First-principles data

* Co2PtNiAl2 (P-4m2): PBEsol computed band gap 0.00 eV
* tetragonal SrLa$_2$Hg$_3$ (P4/mmm), +4.5% shear strain between [100] and [001]: r²SCAN computed band gap 0.00 eV
* hexagonal CaPtCu$_4$ (P$\bar{6}$m2): LDA computed band gap 0.00 eV
* rhombohedral YIn$_3$Cu$_4$O$_8$ (R$\bar{3}$m): evGW0@r2SCAN computed band gap 2.35 eV
* AlB2-type ScZn$_2$, -1% biaxial strain in the (0001) plane: OFR2 computed band gap 0.00 eV
* MoN2 (P-6m2), at 5 GPa: WC computed band gap 1.02 eV
* chalcopyrite CdSiP$_2$, at 0.5 GPa: HSE06 computed band gap 2.02 eV; vs measured: CdSiP2 (chalcopyrite, I-42d) at ambient pressure: band gap 2.3 eV
* orthorhombic Fr$_2$PdPtH$_4$ (Amm2): HISS computed band gap 1.70 eV
* orthorhombic ZrIrPtNi (Pmmm): r2SCAN+SOC computed band gap 0.00 eV
* tetragonal MgZrRuAu (P4mm): TM computed band gap 0.00 eV
* monoclinic PtSi$_3$C$_3$Sn (Pm): PBEsol computed band gap 0.00 eV
* orthorhombic ZrTiW (Imma): HISS computed band gap 0.00 eV